According to r2SCAN meta-GGA, Cd₂Pt₅U (#123) has a magnetic moment of 0.00 μ_B/atom.

At the r2SCANh level, Ca₂₃HgSb₈B₈O₂₄ (#143) shows a magnetic moment of 0.00 μ_B/atom.

At the r2SCAN meta-GGA level, Nd₁₆C₂O₂₃ (#1) (remark: 4f moments left out) shows a magnetic moment of 0.00 μ_B/atom.

According to r2SCAN meta-GGA, YInWO6 (P2/c) has a magnetic moment of 0.00 μ_B/atom.